Calculated properties

In2BAs3 (P3m1), Fe atom occupying an In lattice site (Fe_In) (site 4 of 4), site fraction 1/16 by HSE06 hybrid DFT (remark: doubtful: the moment doesn't fit the electron count, so bands are partly filled on this k-mesh) -> calculated ε(lowest unoccupied) − ε(highest occupied) 0.000 eV, total spin magnetic moment of the cell 4.5 Bohr magnetons, maximum site-projected spin moment 3.672 Bohr magnetons